DFT results

r2SCAN meta-GGA predicts that Ba2Pt6SnSi (C2/m) has a Ba 5p PDOS per atom integrated over occupied states of 6.0, a centroid of the occupied Ba 5p PDOS (EF = 0) of -13.32 eV, a Pt 5d PDOS per atom integrated over occupied states of 9.2, a centroid of the occupied Pt 5d PDOS (EF = 0) of -3.12 eV, a Sn 5s PDOS per atom integrated over occupied states of 1.4 and a centroid of the occupied Sn 5s PDOS (EF = 0) of -8.31 eV.

r²SCAN+rVV10 predicts that PuBrCl3 (Cmcm) has a conduction-band effective mass along b of 1.8 m_0, an electron effective mass along c of 4.6 m_0 and an effective mass of electrons along the crystallographic a axis of 15 m_0.

r2SCAN meta-GGA predicts that LaZn2Si2 (P4/mmm) has an optical absorption per unit volume of a small spherical particle in water between 400 and 700 nm of 12 μm²/μm³ and an optical absorption per unit volume of a small spherical particle in water between 700 and 1350 nm of 4.7 μm²/μm³.

r2SCAN meta-GGA gives HfNiPdAl (P63mc) a color coordinate L* of 69, an a* coordinate in CIELAB color space of 0.00, a b* of -8 and a chroma (C*ab) of 8.

r2SCAN meta-GGA gives Ba3PuNb2O9 (P-3m1) a magnetic moment per atom of 0.00 μB/atom.

r²SCAN+rVV10 predicts that Mg3Ge2O5(OH)4 (P31m) has a ΔE_hull of 0.0 meV atom⁻¹, a cohesive energy of 4.75 eV per atom and a density of 3.26 g/cm^3.

r2SCAN meta-GGA predicts that K2Tl3NpO6 (C2/m) has a ΔE_hull of 59 meV atom⁻¹, a cohesive energy of 4.27 eV per atom, a density of 7.41 g/cm^3 and a formation enthalpy with spin-orbit coupling of -1.818 eV per atom.

r2SCAN meta-GGA predicts that PdS2O7 (P21/c) has a non-SOC r2SCAN band gap of 1.23 eV.